DFT results

Formula & Case & Functional & Remark & Imaginary vibrational frequency of C in the fixed host (lowest of three modes) [cm⁻¹] & Vibrational frequency of C in the fixed host (middle of three modes) [cm⁻¹] & Vibrational frequency of C in the fixed host (highest of three modes) [cm⁻¹] \\
\hline
excess carbon atom in a-Ta$_{75}$Si$_{25}$ & in one cell, at the highest saddle of the easiest endless path, with nearby atoms Si 2.02, Ta 2.05, Ta 2.06, Ta 2.13, Ta 2.45 Å away & DFT-r2SCAN & a learned potential made the glass & 219 & 622 & 780 \\